Simulation summary

With PET-MAD-S 1.6+D3(BJ) (machine-learned potential), we obtain for Fr2TiH6 (P-3m1) (remark: without LO-TO splitting) a highest zone-center phonon of 1567 cm-1.